{"compound": "HfOsBe", "space_group": "Pnma, No. 62", "method": "r2SCAN meta-GGA", "magnetization M [μB/atom]": 0.0}
{"compound": "NaZn4As3", "space_group": "P-3m1, No. 164", "method": "r2SCAN meta-GGA", "shear modulus G [GPa]": 29, "modulus of elasticity [GPa]": 74}